DFT results

Ag3WO3F3 (R3) / DFT-r2SCAN / effective hole mass parallel to the ab plane: 2.4 m₀
RbV(SO4)2 (P-3) / r2SCAN+U / effective hole mass parallel to the ab plane: 3.9 m₀
NaGaOS (Pmc2_1) / DFT-r2SCAN / hole mass along the a-axis: 1.5 m₀ / hole effective mass along [001]: 2.0 m₀ / hole effective mass along the b axis: 2.7 m₀
C22H24N4O4Zn (P-1) / r2SCAN+rVV10 / effective mass of holes at an angle of 5° to [1−10]: 26 m₀
rubidium tetracyanoborate (I4_1/a) / DFT-r2SCAN / effective hole mass parallel to the ab plane: 11 m₀ / hole effective mass along [001]: 24 m₀
YNb3S6 (P6_3/mcm) / DFT-r2SCAN / effective hole mass parallel to the ab plane: 0.60 m₀ / hole effective mass along [001]: 0.41 m₀
Tl2SrInI6 (R3) / r2SCAN+rVV10 / effective hole mass parallel to the ab plane: 7.0 m₀ / hole effective mass along [001]: 8.1 m₀
SmPN3 (C2/c) / DFT-r2SCAN / hole effective mass mh* at 9° from [001]: 0.86 m₀ / hole effective mass at 9 degrees from the direction perpendicular to the bc plane: 1.4 m₀ / hole effective mass along the b axis: 4.1 m₀
Mg5(BO3)3F (Pnma) / DFT-r2SCAN / hole effective mass along [001]: 2.3 m₀ / hole mass along the a-axis: 12 m₀ / hole effective mass along the b axis: 16 m₀
BaNd2PdO5 (P4/mbm) / DFT-r2SCAN / effective hole mass parallel to the ab plane: 4.7 m₀ / hole effective mass along [001]: 2.9 m₀
Na2Ag2HfSe4 (C2/m) / DFT-r2SCAN / hole effective mass along the b axis: 0.23 m₀ / hole mass along the a-axis: 1.2 m₀ / hole effective mass perpendicular to the ab plane: 4.4 m₀
MgNi2Cl6 (C2/m) / r2SCAN+U+rVV10 / hole effective mass along the b axis: 0.63 m₀
C3H7ClFN (P21/c) / r2SCAN+rVV10 / hole effective mass along the b axis: 2.1 m₀ / hole effective mass mh* at 5° from [001]: 12 m₀ / hole effective mass at 5 degrees from the direction perpendicular to the bc plane: 44 m₀
Cs2Pt(CO3)2 (C2/m) / DFT-r2SCAN / hole effective mass along the b axis: 1.1 m₀
CsRuTeO6 (Imma) / DFT-r2SCAN / hole effective mass along [001]: 3.4 m₀ / hole mass along the a-axis: 3.4 m₀ / hole effective mass along the b axis: 8.5 m₀
NaInSi2O6 (C2/c) / DFT-r2SCAN / hole effective mass along the b axis: 2.3 m₀ / hole effective mass mh* at 16° from [001]: 3.0 m₀ / hole effective mass at 16 degrees from the direction perpendicular to the bc plane: 9.5 m₀
Zn3In2O6 (R3m) / DFT-r2SCAN / effective hole mass parallel to the ab plane: 1.5 m₀
Fe9Ga7O24 (P1) / r2SCAN+U / effective mass of holes at an angle of 2° to [01−1]: 2.2 m₀ / hole effective mass at 2 degrees from the crystallographic a direction: 6.7 m₀
CmI2Cl (C2/m) / r2SCAN+rVV10 / effective hole mass mh parallel to [101]: 0.67 m₀ / hole effective mass along the b axis: 2.6 m₀ / effective mass of holes at an angle of 3° to [10−1]: 3.3 m₀
CaNiFeO(PO4)2 (Pnma) / r2SCAN+U / hole effective mass along the b axis: 5.2 m₀ / hole effective mass along [001]: 10 m₀ / hole mass along the a-axis: 12 m₀
Na3Sr2NpS6 (C2/m) / r2SCAN+rVV10 / hole mass along the a-axis: 3.5 m₀ / hole effective mass along the b axis: 20 m₀ / hole effective mass perpendicular to the ab plane: 22 m₀
RbRaNbS4 (P2_1/m) / r2SCAN+rVV10 / hole effective mass along the b axis: 0.84 m₀ / hole effective mass at 19 degrees from the crystallographic a direction: 3.2 m₀ / hole effective mass mh* at 19° from the (001) normal: 19 m₀
Cd2Sn2AsP3 (C2) / r2SCAN+rVV10 / hole effective mass along a*: 0.29 m₀ / hole effective mass along the b axis: 0.41 m₀ / hole effective mass along [001]: 0.45 m₀
vanadium dioxide (C2/m) / r2SCAN+U / effective mass of holes at an angle of 21° to [101]: 2.0 m₀ / effective mass of holes at an angle of 6° to [10−1]: 4.9 m₀ / hole effective mass along the b axis: 5.9 m₀